DFT results

Compound & Space group & Case & Theory & Remark & Result \\
\hline
NiCl2 + PH3 → Ni(PH2)Cl + HCl (gas-phase protonolysis) & - & - & PW6B95-D3(BJ)//ωB97X-D3(BJ) & the same calculation in ωB97M-V missed its lab check on activation energies; the saddle lies below the separated products & activation enthalpy at 298 K (from separated reactants, triplet path) 73.0 kJ/mol \\
Si/Sn co-doped tetragonal ZrO2 (P42/nmc) with 3.12% Si and 3.12% Sn on the cation sites & - & no applied stress, one SQS realization with cell contents Zr30SiSnO64 & r²SCAN+rVV10 & this method missed its lab check & mean static permittivity (at fixed strain) 44.4; lowest principal static permittivity (at fixed strain) 19.2; middle principal static permittivity (at fixed strain) 55.7; highest principal static permittivity (at fixed strain) 58.2 \\
low-density a-InGaZnO4 (ρ = 5.53 g/cm³) & - & O atom (neighbours Ga at 1.82 Å (which has 4 O), Ga at 1.82 Å (3 O), In at 2.16 Å (6 O); 3.1 Å from the defect) at an O vacancy with one H 2.3 Å away (charge 0; as H on metal; the missing O was bonded to 1 Ga and 2 Zn; the metals nearest to the vacant site are Ga at 1.6 Å, Zn at 2.0 Å, Zn at 2.7 Å, Ga at 3.0 Å and Ga at 3.7 Å) & LAK on r²SCAN geometries & a learned potential made the glass; the structure isn't a minimum in HSE06; it may ionize in a larger cell; this form is never the stable one in HSE06 & net s spin on the atom (in its PAW sphere) 0.006 electrons; net p spin on the atom (in its PAW sphere) 0.038 electrons \\
reaction Ru(cymene)(tmm)* → Ru(CH2C(CH)CH2)(cymene)* + H* on Ru(0001) precovered with 7.5 O per nm² & - & 1.59 nm² cell, cymene: p-cymene, tmm: trimethylenemethane & RPBE//rev-vdW-DF2 & the reactant is unbound in this method, so this means little & activation barrier from the adsorbed reactant 0.78 eV \\
elementary step MoO2I2* → MoOI2* + O* on Zn-covered Mo(110) with 14.3 preadsorbed Zn atoms per nm² & - & simulation cell of 1.12 nm² in the surface plane & harmonic transition-state theory on RPBE//rev-vdW-DF2 & an adsorbed state may be short-lived; it may split as it lands; DFT didn't follow the whole path; may be too fast, as any rise to the separated fragments isn't counted & log10 of the forward rate constant in s⁻¹ (200 °C) 1.3; log10 of the forward rate constant in s⁻¹ (300 °C) 3.3; log10 of the forward rate constant in s⁻¹ (400 °C) 4.6 \\
silicon vacancy (V_Si) in the vicinity of the Si(001)-Si2N2O interface & - & 3.5 Å on the Si side of interface 2, site bonded to 4 Si atoms & HISS & one site in one model; a nearby site is lower; a lower state of another sort isn't counted; includes a wider rearrangement of the stack; its rebonding leaves an atom further out short of a bond; not converged with the cell's size; the same calculation in HSE06 missed its lab check & transition level above valence band of Si (+1/0) 0.87 eV \\
the gas-phase dissociative ionization e⁻ + SiH(NMe2)3 → SiH(NMe2)2 + NMe2⁺ (rearranged) + 2 e⁻ & - & - & ωB97M-V//ωB97X-D3(BJ) & not checked against measurements & thermochemical threshold energy at 0 K 9.96 eV \\
a shorted capacitor of polar (Pca21) HfO2 (001) between Co-ended CoSi2(001) electrodes & - & 8 cation planes thick, fluorite-type CoSi2 strained to fit the film, abrupt single-domain model, polarization counted from cubic fluorite & LDA on r²SCAN+rVV10 geometries & the same calculation in r2SCAN+rVV10 missed its lab check; the electrode is strained by up to 5.6%; includes any change in the interface's bonding & change in the electron barrier on polarization switching (pointing away from the electrode minus toward it) -1.50 eV \\
Re & P63/mmc & bound vacancy–oxygen pair, O coordinated by 3 Re & r²SCAN & rough, from a coarse k-mesh & relaxation volume -0.4 Å³ \\
Al7BN8 & Cm & K at an interstitial site, ordered phase of the alloy & HSE06 & a lower state may be missing; the guest may have taken a host atom's site; the carriers may be the host's own; this method missed its lab check on levels & zero phonon line (hole capture at charge 0) 3.65 eV; relaxation energy (hole capture at charge 0) 1.53 eV; emission peak if radiative (hole capture at charge 0) 2.12 eV; emission width at 300 K (hole capture at charge 0) 0.85 eV \\
gas-phase ion-pair formation e⁻ + MnCp(CO)2(PH3) → MnCp(CO)2⁻ + PH3⁺ + e⁻ & - & - & r²SCAN-D4//ωB97X-D3(BJ) & not checked against measurements; the double hybrid and the other functionals disagree & thermochemical threshold energy at 0 K 9.80 eV \\
an extra Fe atom in organosilicate glass (SiCOH) with CH2 as a quarter of its bridges & - & charge 0, mean over cells & r²SCAN+rVV10 on r²SCAN geometries & not checked against measurements; the glass is a bond-switching model; charge or spin leaves the guest in some cells; a lower path may be missing & barrier to migrate 10 Å from its lowest site 2.20 eV \\
substrate-free TiO2 film (tetragonal rutile, P42/mnm) with (110) orientation and 6 layers of cations & - & 2×1 cell, bare, 1 Al on Ti sites and 1 F on O sites per 38 Å² cell, dopants in the outermost cation layer & LDA on r²SCAN+rVV10 geometries & not checked against measurements & solution energy (taking up corundum and HF and giving off rutile TiO2 and H2O) -0.528 eV per Al; change on doping in the vacuum-level step (face near the dopants minus far face) -0.07 eV \\
4H-SiC & - & Sc at the Si position neighboring O at an interstitial site, 4H polytype, charge 0, Cs symmetry, atom: the defect's O, with 1 C, 1 Si and 1 Sc as neighbours & r²SCAN & - & single-atom (Einstein) wavenumber (stiffest axis, with all other atoms held) 959 cm-1; single-atom (Einstein) wavenumber (middle axis, with all other atoms held) 597 cm-1; single-atom (Einstein) wavenumber (softest axis, with all other atoms held) 237 cm-1 \\
amorphous indium zinc oxide with an atomic In:Zn ratio of 1:1 & - & O atom (neighbours Zn at 1.91 Å (which has 4 O), Zn at 1.99 Å (4 O), In at 2.09 Å (5 O), Zn at 2.13 Å (6 O); 3.18 Å from the defect) at an O vacancy holding one H (charge +1; as H on metal; the missing O was bonded to 1 In and 3 Zn; nearest metals Zn at 2.0 Å, In at 2.2 Å, Zn at 2.3 Å, In at 3.0 Å and Zn at 3.1 Å) & LAK ΔSCF on r²SCAN geometries & not checked against measurements; a learned potential made the glass; includes a lasting rearrangement of the glass; without the cell's charged background, about 0.2 eV higher per unit of positive charge & core-level O 1s binding-energy shift (relative to its element's mean in the defect-free film) 0.08 eV \\
HfZrO4 & Pc & Ta at the Hf position neighboring H at an interstitial site, total magnetic moment 1 μB for q = +1 and 0 μB for q = 0, metastable configuration at q = +1 & HSE06 & one charge is never the lowest (negative U); a lower electronic state was found; such values missed their lab check & relaxation energy (charge +1, from the geometry of charge 0) 2.42 eV; relaxation energy (charge 0, from the geometry of charge +1) 2.99 eV \\
diamond(100)-(2×1), with one H on each dimer atom, after adsorbing 1.0 O per nm² & - & reaction H2O(g) → O(surface) + H2(g), lateral cell area of 1.01 nm² & HSE06//r²SCAN+rVV10 & r2SCAN+rVV10 missed its lab check on metals; a rebuilt layer, which a real surface needn't reach & mean reaction energy (from zero up to this coverage) 1.04 eV \\
GaN(10-10), with one NH2 on each top Ga and one H on each top N & - & band of the rock of CH3 bonded to Si (mixed with the antisymmetric Si-C stretch of CH3 bonded to Si; the 2nd highest in wavenumber of 3 such; 2 modes per cell) at the reacting site after the step N-H* + SiMe3(NMe2) → N-SiMe3* + HNMe2, 1.0 nm² cell & r²SCAN+rVV10 & the product may have lower forms & harmonic wavenumber (intensity-weighted mean) 752 cm-1; harmonic wavenumber with D in place of H 612 cm-1 \\
bixbyite In2O3 & - & Cd at the In position, In site type: 6 × O at mean 2.19 Å, spin polarization 1 μB at q = 0 and 0 μB at q = -1 & DD-r²SCAN + one-dimensional multiphonon theory with HSE06 coupling & the host also self-traps holes; from an extrapolated curve; such values missed their lab check badly, and real capture can be far faster & direct multiphonon capture cross-section at 300 K (hole capture at charge -1) 1.4e-15 cm² \\
NiAl & Pm-3m & Sb in solid solution, element-rich limits at μ_i = μ_i(pure element) or where a vacancy formation energy reaches zero, other compounds neglected & optB86b-vdW on r²SCAN geometries & the same calculation in r2SCAN missed its lab check; this route is in doubt & equilibrium activation energy of diffusion by Al vacancies, from its most stable site (Ni-rich) 2.24 eV; equilibrium activation energy of diffusion by Al vacancies, from its most stable site (Al-rich) 3.31 eV \\
a-HfO2/a-InGaZn4O7 stack & - & O atom (bonded to 1 In at 2.08 Å and 2 Hf at 2.08 to 2.21 Å; 1.0 Å into the amorphous HfO2 from the interface) in a stack & PBEsol ΔSCF on HSE06 geometries & atoms' shifts narrowly missed their lab check; one small model of the interface & core-level O 1s binding-energy shift (relative to the mean line inside the amorphous HfO2) -0.25 eV; initial-state part of the O 1s shift (relative to the mean line inside the amorphous HfO2) -0.08 eV; final-state (screening) part of the O 1s shift (relative to the mean line inside the amorphous HfO2) -0.17 eV \\
orthorhombic antipolar HfO2 (space group No. 61, Pbca) containing gadolinium on 6.25% of its cation sites and charge-balancing oxygen vacancies on 1.56% of its O sites & - & lattice-matched to the polar phase's (001) plane under +3% biaxial strain, own minimum-energy orientation, cation disorder from a single Hf30Gd2O63 SQS & LDA & not checked against measurements & shortest edge of the pseudocubic cell 4.861 Å; middle edge of the pseudocubic cell 5.145 Å; longest edge of the pseudocubic cell 5.355 Å \\
InAl3P4 & P-43m & H at the P position, ordered phase of the alloy & HSE06 & - & distance from the H atom to its nearest neighbour, Al (charge -2) 1.57 Å; displacement of the H atom from the lattice site (charge -2) 1.11 Å \\
α-quartz SiO2 & - & Hf at the Si position neighboring Cu at an interstitial site, lowest formation energy configuration for each q & DD-r²SCAN & not checked against measurements & relaxation volume (charge +2, Fermi level at the valence band top) 15.6 Å³; relaxation volume (charge +2, Fermi level at the conduction band bottom) 56.9 Å³ \\
Ta5N6 & P63/mcm & one F atom captured by the N monovacancy, 4 Ta and 4 N around the F atom, energy to form the vacancy counted, F2 gas as the F source, removed N placed in a pure N reservoir & r²SCAN+rVV10 on rescaled r²SCAN geometries & not checked against measurements; the real crystal is probably full of vacancies, unlike this ideal one & solution energy (without zero-point energy) -0.43 eV; solution energy (with zero-point energy from r2SCAN) -0.41 eV \\
single-layer WSe2 & - & one impact of a neutral 25 eV H atom, incident along the normal, aimed at a point 0.1 Å from the highest W atom, on a line that passes 1.84 Å from Se at the top and 1.87 Å from Se at the top, slab at 0 K, at the moment of the greatest force on the projectile & RPBE on r²SCAN geometries & not checked against measurements; one trajectory, not a mean & potential energy (relative to the slab at rest and the projectile far away) 25.13 eV \\
extra rhodium atom in compacted amorphous SiO2 & - & q = +2, ensemble mean over amorphous models, lowest-energy site in each & r²SCAN & this method missed its lab check; the glass is a bond-switching model & distance from Rh to its nearest atom 2.09 Å \\
VN & P-6m2 & Mn at the vanadium position, element-rich limits at μ_i = μ_i(pure element) or where a vacancy formation energy reaches zero, other compounds neglected & PBEsol on r²SCAN geometries & not checked against measurements & solution energy (V-rich, Mn from bulk Mn) 1.92 eV; solution energy (N-rich, Mn from bulk Mn) -0.83 eV \\
WOCl4·THF(g) → WOCl3·THF(g) + Cl(g) & - & thf: tetrahydrofuran & PBE0-D3(BJ)//ωB97X-D3(BJ) & not checked against measurements & bond dissociation energy at 0 K 2.60 eV \\
unsupported 8-cation-layer HfO2 (-101) slab cleaved from the monoclinic P21/c phase & - & H2O uptake: 4 per 35 Å² per face & one-shot HSE06 on r²SCAN+rVV10 orbitals and geometries & this method missed its lab check; some molecules are loosely bound and turn easily; sensitive to the arrangement of H; the k-mesh can miss a band edge & ionisation energy (from the bulk band edge, mean of both faces) 7.68 eV \\
Si(111) with an on-top H monolayer (one per top Si) plus an additional 5.2 HCl per nm² & - & recoil ejection of H from the surface, single recoil event of 4.203 eV, H knocked outward at 0° to the surface normal, starting 2.27 Å below the highest atom, 1 H-Si bond to the substrate, 1.15 nm² supercell at 0 K & r²SCAN molecular dynamics & - & kinetic energy of the H along the normal (at 1.94 fs) 3.67 eV; kinetic energy of the H along the normal (at 4.11 fs) 2.41 eV; kinetic energy of the H along the normal (at 6.85 fs) 1.13 eV; kinetic energy of the H along the normal (at 11.13 fs) 0.44 eV; kinetic energy of the H along the normal (at 17.61 fs) 0.16 eV; kinetic energy of the H along the normal (at 29.04 fs) 0.10 eV \\
zinc-blende GeSi & - & Ce at the Ge position & HSE06 & a charge may not be stable; not converged with the cell's size; not checked against measurements & zero phonon line (electron capture at charge 0) 0.71 eV; relaxation energy (electron capture at charge 0) 0.23 eV; mean phonon energy (electron capture at charge 0) 23 meV; lower bound on the Huang Rhys factor (electron capture at charge 0) 9.8; classical barrier to nonradiative capture (electron capture at charge 0) 0.24 eV; emission peak if radiative (electron capture at charge 0) 0.48 eV \\